Computed values

Within r2SCAN+rVV10, an unsupported (001) nanosheet comprising 6 cationic layers of m-Hf$_{0.5}$Zr$_{0.5}$O$_{2}$ (P21/c) (Hf and Zr in alternate planes, 2×1 cell, bare, doped with 1 Ba for Hf and 1 O vacancy per 53 Å² cell, dopants in the outermost cation layer at the face with the lower vacuum level before doping) (remark: this method missed its lab check; includes a lasting rearrangement of the host) is found to have a segregation energy from the film's middle (negative if favorable) of -3.324 eV per Ba.